DFT results

SrZn2PAs (P3m1) by HSE06@PBE -> calculated smallest direct gap 1.347 eV
La<sub>2</sub>ScInO<sub>6</sub> (P2<sub>1</sub>/c) by PBE -> calculated smallest direct gap 4.309 eV